| compound | symmetry | case | method | remark | substitution energy [eV] |
|---|---|---|---|---|---|
| Mg2Zn5O7 | C2/m, #12 | substitutional In impurity at the Zn site (In_Zn) (site 1 of 3), site fraction 1/15 | hybrid DFT (HSE06) | doubtful: it includes the strain energy of another functional's geometry | 1.9 |